Simulation summary

RPBE run on Ni (space group Fm-3m), Ar on Ni's site at the 1/2⟨110⟩ edge dislocation, Burgers vector 1/2⟨110⟩, line along ⟨112⟩, glide plane (111), one defect per 8.7 Å of line finished: dNN(Ar) in the bulk = 2.63 angstrom, Löwdin charge of Ar in the bulk = 0.24 e, local magnetic moment of Ar in the bulk host (Hirshfeld partitioning) = 0.02 Bohr magnetons